{"compound": "orthorhombic B6LuMg2", "space_group": "Cmmm", "method": "revTPSS", "remark": "doubtful: it includes the strain energy of another functional's geometry", "ΔE_f [eV/atom]": -0.36}
{"compound": "hexagonal CGe2Si", "space_group": "P-6m2", "method": "LDA", "remark": "doubtful: it relaxed to a cell whose proportions differ from the given one's by over 8%", "ΔE_f [eV/atom]": 1.32}
{"compound": "TaMoO4", "space_group": "P-6m2", "method": "rev-vdW-DF2", "ΔE_f [eV/atom]": -2.24}
{"compound": "rhombohedral ordered InP0.25As0.75", "space_group": "R3m", "method": "PBE+D3", "ΔE_f [eV/atom]": -0.25}